Calculated properties

LDA gives the (110) surface of VMnRuCo [F-43m] (8.2 Å film) (remark: doubtful) a density of electronic states g(E) within roughly 0.2 eV on either side of the Fermi level of 1.123 states/eV per atom, a spin polarisation near the Fermi level of 15.77 % and a max. atomic spin moment ms of 3.683 Bohr magnetons.
BEEF-vdW predicts that a two-dimensional crystal of TiMnS4 [P2/m, No. 10] (1L) has a density of electronic states g(E) within roughly 0.2 eV on either side of the Fermi level of 0.180 states/eV per atom, a spin polarisation near the Fermi level of -39.45 % and a max. atomic spin moment ms of 2.857 Bohr magnetons.
r2SCAN predicts that Ta2NbCN2(11-20) [P3m1, No. 156] (d_slab = 8.9 Å) has a density of electronic states g(E) within roughly 0.2 eV on either side of the Fermi level of 0.431 states/eV per atom.
PBEsol predicts that Ba2MgAu(11-20) [R3m, No. 160] (d_slab = 4.7 Å) (remark: doubtful) has a density of electronic states g(E) within roughly 0.2 eV on either side of the Fermi level of 0.947 states/eV per atom.
r2SCAN predicts that the (101) surface of AuAl [I4/mcm] (10.5 Å film) has a density of electronic states g(E) within roughly 0.2 eV on either side of the Fermi level of 0.328 states/eV per atom.
PBEsol gives Ba2PdO3(001) [Immm, No. 71] (d_slab = 6.6 Å) a density of electronic states g(E) within roughly 0.2 eV on either side of the Fermi level of 0.158 states/eV per atom.
PBEsol gives LaCuCoP2(100) [I-4m2, No. 119] (d_slab = 7.9 Å) a density of electronic states g(E) within roughly 0.2 eV on either side of the Fermi level of 0.706 states/eV per atom.
PBEsol+D3(BJ) gives BaAuZnGa2(100) [I-4m2, No. 119] (d_slab = 9.2 Å) a density of electronic states g(E) within roughly 0.2 eV on either side of the Fermi level of 0.553 states/eV per atom.
HSE06 gives a thin film exposing the (001) face of Fe5Ni6Ge (film thickness ~10 Å, plane indexed on the ordered lattice, Mn replacing the outermost Fe atoms) a density of electronic states g(E) within roughly 0.2 eV on either side of the Fermi level of 0.283 states/eV per atom, a spin polarisation near the Fermi level of -13.84 % and a max. atomic spin moment ms of 4.287 Bohr magnetons.
PBEsol gives Pd4AuZn5(110) [P4/mmm, No. 123] (d_slab = 8.1 Å) (remark: doubtful) a density of electronic states g(E) within roughly 0.2 eV on either side of the Fermi level of 0.427 states/eV per atom.
PBEsol predicts that Ca2Zn3Ge(110) [Pmc21, No. 26] (d_slab = 3.8 Å) has a density of electronic states g(E) within roughly 0.2 eV on either side of the Fermi level of 0.935 states/eV per atom.
r2SCAN predicts that Nb4B2SnGe(11-20) [P-6m2, No. 187] (d_slab = 8.2 Å) has a density of electronic states g(E) within roughly 0.2 eV on either side of the Fermi level of 0.436 states/eV per atom.